Computed values

ordered RuAl1.5Ga0.5 [C2, no. 5] | PBEsol+DMFT | largest screened d-shell local moment in the paramagnetic phase: 0.000 μB | largest equal-time local magnetic moment of any d shell: 1.417 μB
Mg3PdAu5Zn3 [Imm2], +0.5% uniaxial strain along [100] | PBEsol | calculated bandgap: 0.0 eV
Mn6SSe4Te [P3m1, no. 156], using the Zn6SSe4Te cell parameters | PBEsol | calculated bandgap: 0.0 eV
La4CoAg2 [C2/m], at 6 GPa | HSE06 | calculated bandgap: 0.0 eV
MnB2GeO6 [R-3, no. 148], opposite spins on successive (0001) layers | r2SCAN | magnetization M: 0.0 μB per atom
Cd2MgS2Se [Imm2, no. 44] | r2SCAN | density: 4.244 g/cm^3 | average nearest-neighbor distance: 2.497 Å | lattice parameter along the a axis: 4.178 Å | unit-cell edge length b: 12.47 Å | length of lattice vector c: 5.890 Å | average distance from the Mg site to its 4 nearest neighbors: 2.500 Å
ordered Nb1.5Ta1.5HfC4 [P2/m, no. 10] | PBEsol | average distance from the Nb site to its 6 nearest neighbors: 2.232 Å
WAs [Pnma] | HSE06 | N(E) within ~0.2 eV of EF: 0.300 states/eV per atom
Fe4IrCoSi2 [P-4m2, no. 115] | r2SCAN | volume: 12 Å3/atom
ordered Hf0.75Ti0.25O2 [Pmmm, no. 47], at p = 1.5 GPa | PBEsol | volume: 10 Å3/atom
ordered GaSb0.5P0.5 [Pmc21, no. 26], using the Ga2AsP cell parameters | PET-OMAD-S+D3(BJ) (machine-learned potential) | B0: 113 GPa
AgCu [P4/mmm, no. 123] | r²SCAN+D3(BJ) | N(E) within ~0.2 eV of EF: 0.280 states/eV per atom | avg. Fermi velocity vF: 10.42 10⁵ m/s
Fe2PtNiN [P4/mmm, no. 123], at p = 10 GPa | PBEsol | elastic constant C13: 197.5 GPa | elastic constant C33: 498.7 GPa | elastic constant C44: 101.5 GPa | maximum local spin moment: 2.354 μB | Hill-averaged Poisson ratio: 0.324 | polycrystalline longitudinal sound velocity: 6.064 km s⁻¹
Al3PSeS2 [Cm, no. 8] | r²SCAN+rVV10 | formation energy: -0.7 eV/atom
RhNi2Cu2Al5 [P4mm], +1% biaxial strain in the (001) plane | r²SCAN+SOC | volume: 13 Å3/atom
C16H10CdN4O2 [P-1, no. 2] | N12 (remark: doubtful: it includes the strain energy of another functional's geometry) | formation energy: -0.1 eV/atom